First-principles data

[HSE06 hybrid DFT] theta-Al2O3 (C2/m), Hf on Al's site next to interstitial H, charge -1, spin 1/2, on the Al site with 6 O at a mean 1.93 Å, about Cs symmetry, nucleus: Al with 6 O at 1.86 to 2.06 Å, 3.13 Å from the atom with the most spin, mean of 2 alike (remark: the isotropic part lacks core polarization): ²⁷Al isotropic hyperfine coupling constant = 19.5 MHz, ²⁷Al dipolar hyperfine coupling b (A_∥ = a_iso + 2b) = 0.98 MHz